Simulation summary

Compound & Symmetry & System & Method & Remark & Result \\
\hline
AgCuCdSiTe$_4$ & I$\bar{4}$, #82 & under biaxial strain of +2% in the (110) plane & CAM-B3LYP+SOC & - & atomic volume 31.1 A^3/atom \\
SrMg$_3$SnN$_4$ & Cm, #8 & - & r2SCAN+rVV10 & doubtful & direction-averaged hole mass m$_h$ (harmonic mean) 1.185 m_e \\
BAl$_3$P$_3$Sb & Pmm2, #25 & - & PET-MAD-S 1.6 (machine-learned potential) & without LO-TO splitting & maximum zone-center phonon frequency (no LO-TO splitting) 632 cm^-1 \\
Cu$_2$ZnSiSe$_2$Te$_2$ & Fmm2, #42 & +1% [001] uniaxial strain & DFT-PBEsol & without LO-TO splitting & maximum zone-center phonon frequency (no LO-TO splitting) 367 cm^-1 \\
Eu$_3$Bi$_2$ & P$\bar{3}$m1, #164 & - & TASK & - & density of states N(E) averaged over approximately E$_F$ ± 0.2 eV 1.094 states/eV per atom; spin polarization near the Fermi level 100 %; max. atomic spin moment m$_s$ 6.620 μB \\
Cs$_2$CdCl$_2$Br$_2$ & I4/mmm, #139 & - & DFT-HSE06 & - & bulk modulus B$_0$ 16 GPa \\
trigonal Hf1 S6 Ti1 Zr1 & P312, #149 & - & HSEsol+SOC & - & computed energy band gap 1.26 eV \\
Mg$_2$ScCu & I4/mmm, #139 & - & DFT-HSE06 & - & atomic volume 19.9 A^3/atom \\
ScReNi$_4$ & F$\bar{4}$3m, #216 & - & DFT-HSE06 & - & atomic volume 12.8 A^3/atom \\
Be$_4$CdTe$_5$ & I$\bar{4}$m2, #119 & - & DFT-r2SCAN & without LO-TO splitting & maximum zone-center phonon frequency (no LO-TO splitting) 512 cm^-1 \\
BSi$_2$As & I$\bar{4}$2d, #122 & under biaxial strain of +1% in the (100) plane, other dimensions fixed & r2SCAN+SOC & - & energy relative to the unstrained structure 2.730 meV atom⁻¹; half-trace of the in-plane stress tensor (compression negative) 2.640 GPa \\
Cs$_2$TlCl$_3$ & Immm, #71 & - & r2SCAN+SOC & - & computed energy band gap 3.93 eV \\
InAl$_5$N$_4$As$_2$ & R3, #146 & under biaxial strain of +0.8% in the (0001) plane & evGW@r2SCAN & - & computed E$_g$^dir 2.916 eV \\
Cd$_2$AsI & I$\bar{4}$2d, #122 & pressure: 1 GPa & SevenNet-0 (machine-learned potential) & - & atomic volume 34.4 A^3/atom \\
Ta$_5$Mo$_2$ & R$\bar{3}$m, #166 & - & PET-OMAD-S (machine-learned potential) & - & bulk modulus B$_0$ 196 GPa \\
CuFeSb & P4/nmm, #129 & - & DFT-HSE06 & - & computed energy band gap 0.00 eV \\
SrSnN$_2$ & I$\bar{4}$2d, #122 & - & DFT-HSE06 & - & atomic volume 17.0 A^3/atom \\
B4AlPSb4 & R3m & - & DFT-PBEsol & - & atomic volume 18.2 A^3/atom \\
SnPbCd$_2$SeTe$_3$ & Pm, #6 & - & r2SCAN50+SOC & - & computed energy band gap 2.78 eV \\
AlIn$_3$SnO$_8$ & Cm, #8 & - & DFT-r2SCAN & - & average electronic part of the relative permittivity 3.697; direction-averaged n(0) 1.923 \\
Ir$_2$NiSi$_6$ & P$\bar{3}$m1, #164 & - & DFT-r2SCAN & - & ρ(300 K) 18.0 micro-ohm cm \\
AgCuHgGeSe$_4$ & I$\bar{4}$, #82 & under biaxial strain of +0.5% in the (100) plane & PET-MAD-S 1.6+D3(BJ) (machine-learned potential) & without LO-TO splitting & maximum zone-center phonon frequency (no LO-TO splitting) 255 cm^-1 \\
InAl3P3As & Pmm2 & -0.75% biaxial strain in the (001) plane & DFT-r2SCAN & - & unit-cell parameter a 3.951 Å; b lattice parameter 3.951 Å; length of lattice vector c 11.36 Å; density ρ 3.407 g/cc; mean nearest-neighbour distance 2.406 Å; smallest first-neighbour distance of indium 2.526 Å \\
InSiTe$_3$ & P$\bar{3}$1m, #162 & -0.8% [1$\bar{1}$00] uniaxial strain & DFT-r2SCAN & - & computed E$_g$^dir 0.980 eV \\
IrPdCuGa & F$\bar{4}$3m, #216 & - & DFT-HSE06 & - & enthalpy of formation -0.44 eV atom⁻¹ \\
Co2HfSi2 & I4/mmm & -1% biaxial strain in the (110) plane & HISS & without LO-TO splitting & maximum zone-center phonon frequency (no LO-TO splitting) 562 cm^-1 \\
RhIrCu$_6$ & P4/mmm, #123 & - & DFT-PBEsol & - & ρ(300 K) 11.2 micro-ohm cm \\
CsLi$_2$Bi & Pmmn, #59 & - & DFT-r2SCAN & - & enthalpy of formation -0.62 eV atom⁻¹ \\
Cs2Hg3Zr2S8 & P-1 & - & HSE12s & - & atomic volume 31.1 A^3/atom \\
Al2SbAs & P-4m2 & - & WC & - & alloy formation enthalpy from the F$\bar{4}$3m parent compounds AlAs and AlSb 31.32 meV atom⁻¹ \\
VMo$_5$Al$_2$ & P$\bar{4}$m2, #115 & - & DFT-PBEsol & - & ρ(300 K) 26.4 micro-ohm cm \\
BaPdCdGa & R3m & +1% uniaxial strain along [0001] & DFT-r2SCAN & - & atomic volume 26.6 A^3/atom \\